Q: What does DFT-PBE give for an In atom occupying a Ga lattice site in zincblende GaBi (1 out of 16)?
A: The near-Fermi-level density of states (DOS, window half-width ≈ 0.4 eV) is 0.098 states/eV per atom.